Computed values

Crystal	System	Method	Remark	log10 of the frequency factor for reaction of the adsorbed molecule in s⁻¹ at 250 °C	lg(k/s⁻¹) for the reaction starting from the adsorbed state, 250 °C
amorphous SiO2 with 4.1 OH per nm²	reaction O-[C3H9Si]* + HfCp(NMe2)3 → O-Hf(C5H5)(NMe2)2* + [C3H9Si]NMe2 (HfCp(NMe2)3 = (cyclopentadienyl)tris(dimethylamido)hafnium) at a full inhibitor layer of (dimethylamino)trimethylsilane (bound by SiMe3(NMe2) + H* → SiC3H9* + C2H7N; 2.8 per nm²), 1.45 nm² cell, gas at 10 Pa	transition-state theory on r2SCAN+rVV10	not checked against measurements; an unconfirmed saddle; one patch of a glass that a learned potential made; the slab has a lower form; with estimated vibrations	10.2	-16.3